First-principles data

vacuum-separated ZrO₂ (100) slab containing 8 cation planes and constructed from the antipolar orthorhombic structure (space group Pbca), indexed on a 10.1 × 5.3 × 5.1 Å cell, bare by one-shot HSE06 on r2SCAN+rVV10 orbitals and geometries (remark: not checked against measurements) -> E_surf (mean of both faces) 1.75 J m⁻², relative energy with the bulk monoclinic (P21/c) phase set to zero 420.8 meV per cation, bulk energy of the parent phase with respect to monoclinic P21/c bulk 54.5 meV per cation
amorphous In-Ga-Zn oxide (In:Ga:Zn = 5:1:3), O atom (neighbours Ga at 1.82 Å (which has 4 O), Ga at 1.87 Å (3 O), Zn at 2.04 Å (5 O); 3.13 Å from the defect) at an O vacancy (charge 0; the missing O was bonded to 1 Ga and 2 Zn; nearest metals Ga at 1.6 Å, Zn at 1.7 Å, Zn at 1.8 Å, In at 3.0 Å and Ga at 3.4 Å), 1 eV broadening, energy scale calibrated to ZnO's measured peak by r2SCAN with a full core hole (remark: such values missed their lab check; a learned potential made the glass) -> O K-edge onset energy (σ = 0.25 Mb) 531.47 eV, O K-edge XAS centroid (528–548 eV) 538.86 eV, oxygen K-edge absorption peak energy (1st of 2 peaks) 536.5 eV, O K-edge XAS peak position (peak 2 of 2) 541.1 eV
bare amorphous InGaZnO₄ substrate, C atom (in CH3; bonded to 3 H, and to In of the surface) of reacted AlMe3 (split into C2H6Al (on O and Zn) and CH3 (on In)), coverage 0.86 per nm² by HSE06 ΔSCF on r2SCAN+rVV10 geometries (remark: its lab check passed, but had no case like this; one small patch, and a learned potential made the glass; other products may be lower) -> C 1s core-electron binding energy (CEBE) from the adsorbate-free substrate's vacuum level on a scale anchored to one measured line 289.56 eV
borophosphosilicate glass (Si₂₈B₆P₄O₇₅, B:P:Si = 3:2:14), reaction Si-O + NH3 → Si-NH2 + H-O of one molecule with one Si-O bond, at one 1.61 Å bond picked as typical, with the attacked Si bonded to 4 O, and the leaving O to 2 Si at an angle of 150° to the bond by r2SCAN+rVV10 (remark: the glass is a bond-switching model) -> ΔE_ZPE at the TS (vs. free gas + empty glass) 0.02 eV, zero-point vibrational energy correction to the reaction energy (isolated molecule and bare glass as reactants) 0.07 eV
interstitial H near the interface of Si₃N₄ on the polar faces of Al₀.₂₅Ga₀.₇₅N, 1.7 Å into the amorphous Si3N4 from interface 1, the metal face, (0001), of Al0.25Ga0.75N against Si3N4, bonded to 1 N at charge +1, bonded to 1 Ga at charge -1 by HISS (remark: one site in one model; a metastable level in HSE06; the H stays a proton, with its electrons on the stack's own atoms; the same calculation in HSE06 missed its lab check) -> E(0/-1) − E_V, with E_V of Al₀.₂₅Ga₀.₇₅N 3.07 eV
amorphous In-Ga-Zn-O (In:Ga:Zn = 3:1:2), Zn atom (bonded to 4 O; 3.40 Å from the defect) at an O vacancy (charge 0; the missing O was bonded to 1 In and 3 Zn; nearest metals In at 1.7 Å, Zn at 2.0 Å, Zn at 2.3 Å, Zn at 2.5 Å and Zn at 3.4 Å) by HSE06 on r2SCAN geometries (remark: such values missed their lab check; a learned potential made the glass; it may ionize in a larger cell) -> ⁶⁷Zn C_Q 27.0 MHz
gaseous WF2Cl3, name: trichlorodifluorotungsten by ωB97M-V//ωB97X-D3(BJ) -> W 5d character of the excess-electron orbital in the relaxed anion 68 %, Cl 3p character of the excess-electron orbital in the relaxed anion 18 %, F 2p character of the excess-electron orbital in the relaxed anion 10 %, proportion of the added electron's orbital lying outside the occupied shells of the free atoms at the optimized anion geometry 4 %, RMS radius of the excess-electron orbital in the relaxed anion 1.6 Å
ordered In₀.₁₂₅Al₀.₈₇₅N (space group Cm), molybdenum on the indium site (Mo_In), an ordered alloy by r²SCAN (remark: the spin is unsure) -> number of unpaired spins in charge state +3 0.0, number of unpaired spins in charge state +2 1, number of unpaired spins in charge state +1 2, number of unpaired spins in charge state 0 3, number of unpaired spins in charge state -1 4, local magnetic moment on the Mo atom in charge state +2, within its PAW sphere 0.80 μB